Simulation summary

NiGeTe in Pmn21 was studied in r2SCAN, where its states at Fermi level with spin-orbit coupling equals 0.40 per eV per atom.